r2SCAN gives LiEuO2 (lithium europium oxide) (#62) an E above hull of 15 meV per atom, an E_coh of 5.05 eV atom⁻¹ and a density ρ of 6.04 g/cm3. HSE06 predicts that C2H3Cl3 (P21/c) has a computed minimum direct energy gap of 6.66 eV and a computed band gap including spin-orbit coupling of 6.59 eV.